Within PBEsol, an atomically thin sheet of Cr3Se4 is found to have an electron work function of 5.12 eV.